Simulation summary

* orthorhombic Na$_{2}$Fe$_{2}$F$_{7}$ (No. 44): r2SCAN meta-GGA calculated gap between filled and empty bands at the mesh's k-points, which can be wider than the band gap (0 if under 0.1 eV) 0.00 eV
* orthorhombic Cr$_{2}$Co$_{3}$O$_{8}$ (No. 64): PBE+U calculated gap between filled and empty bands at the mesh's k-points, which can be wider than the band gap (0 if under 0.1 eV) 0.00 eV
* BaFe2Si2O8 (P-3c1): r2SCAN meta-GGA calculated gap between filled and empty bands at the mesh's k-points, which can be wider than the band gap (0 if under 0.1 eV) 2.72 eV
* Sc2Ti5Ni21 (P-3m1): DFT (PBE) calculated gap between filled and empty bands at the mesh's k-points, which can be wider than the band gap (0 if under 0.1 eV) 0.00 eV
* LaMnO3 (Pnma): PBE+U calculated gap between filled and empty bands at the mesh's k-points, which can be wider than the band gap (0 if under 0.1 eV) 0.00 eV
* monoclinic FeNiAs$_{2}$O$_{8}$ (No. 7): PBE+U calculated gap between filled and empty bands at the mesh's k-points, which can be wider than the band gap (0 if under 0.1 eV) 1.69 eV
* monoclinic LiFe$_{2}$P$_{2}$O$_{8}$ (No. 8): r2SCAN meta-GGA calculated gap between filled and empty bands at the mesh's k-points, which can be wider than the band gap (0 if under 0.1 eV) 0.30 eV
* monoclinic Mn$_{3}$NiV$_{8}$O$_{16}$ (No. 8): r2SCAN meta-GGA calculated gap between filled and empty bands at the mesh's k-points, which can be wider than the band gap (0 if under 0.1 eV) 0.00 eV
* FeTeO3F (P21/c): PBE+U calculated gap between filled and empty bands at the mesh's k-points, which can be wider than the band gap (0 if under 0.1 eV) 2.63 eV
* monoclinic Sr$_{2}$VAs$_{2}$O$_{9}$ (No. 9): r2SCAN meta-GGA calculated gap between filled and empty bands at the mesh's k-points, which can be wider than the band gap (0 if under 0.1 eV) 0.86 eV
* rhombohedral YBi$_{3}$Cr$_{4}$O$_{14}$ (No. 166): r2SCAN meta-GGA calculated gap between filled and empty bands at the mesh's k-points, which can be wider than the band gap (0 if under 0.1 eV) 0.00 eV
* Zr3Ni3C (Fd-3m): DFT (PBE) calculated gap between filled and empty bands at the mesh's k-points, which can be wider than the band gap (0 if under 0.1 eV) 0.00 eV